DFT results

At the r2SCAN meta-GGA level, InBeKF6 [No. 11] shows a valence-band hole effective mass at an angle of 15° to a of 9.3 m₀, a hole effective mass along the b axis of 11 m₀ and a hole effective mass at 15° from the normal to the ab plane of 13 m₀.